Computed values

crystal & symmetry & system & method & result \\
\hline
InGaAl₂N₄ & Pm, No. 6 & +2.25% biaxial strain in the (010) plane, other dimensions held & HSE06@PBE & theoretical smallest direct gap 2.508 eV \\
Zr3S2Se4 & P-3m1 & - & rev-vdW-DF2 & volume 24 Å³ per atom \\